{"formula": "BaSr3O8", "sg": "Immm", "xc": "r²SCAN", "average high-frequency dielectric constant": 3.175, "zero-frequency electronic refractive index (directional average)": 1.782}
{"formula": "Na₃HF₂", "sg": "Immm", "case": "uniaxial ε_[001] = +1.6%, ε_⊥ = 0", "xc": "HLE16", "average high-frequency dielectric constant": 1.829, "zero-frequency electronic refractive index (directional average)": 1.352}
{"formula": "AlSiS₃", "sg": "P3̄1m", "xc": "GGA-PBEsol", "average high-frequency dielectric constant": 7.082, "zero-frequency electronic refractive index (directional average)": 2.661}
{"formula": "AgAlTe2", "sg": "I-42d", "case": "+1.6% biaxial strain in the (110) plane, other dimensions held", "xc": "GGA-PBEsol", "remark": "doubtful", "average high-frequency dielectric constant": 9.204, "zero-frequency electronic refractive index (directional average)": 3.034}
{"formula": "HfTi2SiC4", "sg": "P3m1", "case": "+1.6% biaxial strain in the (0001) plane", "xc": "GGA-PBEsol", "remark": "doubtful", "average high-frequency dielectric constant": 18.21, "zero-frequency electronic refractive index (directional average)": 4.267}
{"formula": "Na5CuO4", "sg": "C2/m", "xc": "r²SCAN", "remark": "doubtful", "average high-frequency dielectric constant": 3.597, "zero-frequency electronic refractive index (directional average)": 1.897}
{"formula": "CdMg₂Zn₂S₂Te₃", "sg": "Cm", "xc": "r²SCAN", "average high-frequency dielectric constant": 5.905, "zero-frequency electronic refractive index (directional average)": 2.430}
{"formula": "Sr₄In₆O₁₂Te", "sg": "I4̄3m", "xc": "GGA-PBEsol", "remark": "doubtful", "average high-frequency dielectric constant": 3.602, "zero-frequency electronic refractive index (directional average)": 1.898}
{"formula": "Sr3Ta2O8", "sg": "R-3m", "xc": "EV93", "average high-frequency dielectric constant": 3.381, "zero-frequency electronic refractive index (directional average)": 1.839, "birefringence Δn (n_e − n_o)": 0.042}
{"formula": "MgZn₂Cd₂Te₅", "sg": "P1", "xc": "GGA-PBEsol", "remark": "doubtful", "average high-frequency dielectric constant": 8.153, "zero-frequency electronic refractive index (directional average)": 2.855}
{"formula": "SrLa₂Te₂F₄", "sg": "I4/mmm", "case": "at the lattice parameters of SrLa₂Se₂F₄", "xc": "EV93", "remark": "doubtful", "average high-frequency dielectric constant": 6.637, "zero-frequency electronic refractive index (directional average)": 2.576}
{"formula": "Na₂Al₂SeS₃", "sg": "P1", "xc": "GGA-PBEsol", "average high-frequency dielectric constant": 4.477, "zero-frequency electronic refractive index (directional average)": 2.116}
{"formula": "BaSrZn₂O₄", "sg": "Pmn2₁", "xc": "GGA-PBEsol", "average high-frequency dielectric constant": 4.453, "zero-frequency electronic refractive index (directional average)": 2.110}
{"formula": "NaLiBe2Bi2", "sg": "P-3m1", "xc": "r²SCAN", "remark": "doubtful", "average high-frequency dielectric constant": 11.66, "zero-frequency electronic refractive index (directional average)": 3.415}
{"formula": "CaCd₂ZnTe₄", "sg": "R3m", "xc": "GGA-PBEsol", "remark": "doubtful", "average high-frequency dielectric constant": 7.661, "zero-frequency electronic refractive index (directional average)": 2.768}
{"formula": "Zn2SeS", "sg": "Cm", "xc": "EV93", "average high-frequency dielectric constant": 5.747, "zero-frequency electronic refractive index (directional average)": 2.397}
{"formula": "CuAl2Se3I", "sg": "Cm", "case": "at 2 GPa", "xc": "GGA-PBEsol", "remark": "doubtful", "average high-frequency dielectric constant": 7.022, "zero-frequency electronic refractive index (directional average)": 2.650}
{"formula": "ordered Al₀.₇₅Ga₀.₂₅O", "sg": "C2", "xc": "r²SCAN", "average high-frequency dielectric constant": 4.109, "zero-frequency electronic refractive index (directional average)": 2.027}
{"formula": "SrMgO₂", "sg": "P4/nmm", "xc": "AK13", "average high-frequency dielectric constant": 3.182, "zero-frequency electronic refractive index (directional average)": 1.784, "birefringence Δn (n_e − n_o)": 0.058}
{"formula": "CsK2OCl", "sg": "P4/mbm", "case": "on the lattice of RbK2OCl", "xc": "GGA-PBEsol", "remark": "doubtful", "average high-frequency dielectric constant": 3.089, "zero-frequency electronic refractive index (directional average)": 1.758}
{"formula": "Rb3AgF4", "sg": "Immm", "xc": "GGA-PBEsol", "average high-frequency dielectric constant": 2.454, "zero-frequency electronic refractive index (directional average)": 1.567}
{"formula": "Sr₄PbTe₄Se", "sg": "Cm", "xc": "GGA-PBEsol", "average high-frequency dielectric constant": 7.934, "zero-frequency electronic refractive index (directional average)": 2.817}
{"formula": "ordered Sr₀.₇₅Ca₀.₂₅S", "sg": "Cmmm", "xc": "GGA-PBEsol", "average high-frequency dielectric constant": 4.943, "zero-frequency electronic refractive index (directional average)": 2.223}
{"formula": "Ba2AuP", "sg": "Fm-3m", "case": "-0.75% biaxial strain in the (111) plane", "xc": "GGA-PBEsol", "remark": "doubtful", "average high-frequency dielectric constant": 20.26, "zero-frequency electronic refractive index (directional average)": 4.501}